CoRu₂ in P-3m1, fixed Ru₂Pt cell by PBEsol => directionally averaged resistivity–mean free path product 6.324 10⁻¹⁶ Ω m², bulk resistivity × MFP, basal plane 5.732 10⁻¹⁶ Ω m², c-axis resistivity–mean free path product 7.969 10⁻¹⁶ Ω m²